r²SCAN+rVV10 on rescaled rev-vdW-DF2 geometries predicts that the Si-terminated TaSi₂(10-12) surface with one Si atom at 0.4 Å depth replaced by O (O moves off-site on relaxation) (remark: the same calculation in rev-vdW-DF2 missed its lab check on pure metals) has an incorporation energy of O in place of Si (vs. gaseous H₂O less H₂ for O, crystalline Si for the removed atom) of -0.67 eV and a solute segregation energy (zero at the corresponding site 4.2 Å deep, negative where this site is more stable) of -3.37 eV. rev-vdW-DF2 predicts that Si_Mo in Mo₃Si(110) (Si termination, depth 2.4 Å) (remark: this method missed its lab check on pure metals) has an energy to replace one molybdenum atom with silicon using the elemental solids as reservoirs of 0.96 eV and a solute segregation energy (zero at the corresponding site 4.1 Å deep, negative where this site is more stable) of -0.10 eV. BEEF-vdW on rescaled rev-vdW-DF2 geometries predicts that Al/Ir-terminated IrAl(110) with one Al atom 2.2 Å below the surface replaced by Ta (remark: the same calculation in rev-vdW-DF2 missed its lab check on pure metals) has an energy to replace one aluminum atom with tantalum using the elemental solids as reservoirs of 0.70 eV and a solute segregation energy (zero at the corresponding site 4.4 Å deep, negative where this site is more stable) of -0.63 eV. BEEF-vdW on rescaled rev-vdW-DF2 geometries predicts that Co/Si-terminated CoSi₂(110) with one Co atom 3.8 Å below the surface replaced by Br (remark: the same calculation in rev-vdW-DF2 missed its lab check on pure metals) has a ΔE_sub for μ(Br) = E(HBr gas) − ½ E(H₂ gas) and μ(Co) = E(FM solid Co) of 4.39 eV. rev-vdW-DF2 gives Ru in place of one Ir atom 4.4 Å below the Ir(111) surface (remark: this method missed its lab check on pure metals) an energy to replace one iridium atom with ruthenium using the elemental solids as reservoirs of -0.17 eV. r²SCAN+rVV10 on rescaled rev-vdW-DF2 geometries predicts that O in place of one Si atom 0.6 Å below the Si-terminated C54-TiSi2(111) surface (axes a < b < c, O relaxes off the site) (remark: the same calculation in rev-vdW-DF2 missed its lab check on pure metals; the clean surface is partly reconstructed) has an incorporation energy of O in place of Si (vs. gaseous H₂O less H₂ for O, crystalline Si for the removed atom) of -0.52 eV and a solute segregation energy (zero at the corresponding site 4.4 Å deep, negative where this site is more stable) of -2.14 eV. r²SCAN+rVV10 on rescaled rev-vdW-DF2 geometries gives Al/Co-terminated CoAl(110) with one Al atom 2.1 Å below the surface replaced by Ag (remark: the same calculation in rev-vdW-DF2 missed its lab check on pure metals; the slab may have a lower magnetic state) an energy to replace one aluminum atom with silver using the elemental solids as reservoirs of 3.41 eV and a solute segregation energy (zero at the corresponding site 4.1 Å deep, negative where this site is more stable) of 0.11 eV. rev-vdW-DF2 predicts that I in place of one Rh atom in the top plane of the Rh(111) surface (I relaxes off the site) (remark: this method missed its lab check on pure metals) has a ΔE for host + HI(g) → host with I replacing one Rh + ½ H₂(g) + Rh(s) of -1.09 eV and a solute segregation energy (zero at the corresponding site 4.3 Å deep, negative where this site is more stable) of -3.33 eV.